Simulation summary

Q: What does r2SCAN+D3(BJ) give for Br substituting for Se (site 1 of 2) in α-AuSe (space group C2/m) (1 in 12)?
A: The density of states within about 0.4 eV of the Fermi energy is 0.176 states/eV per atom.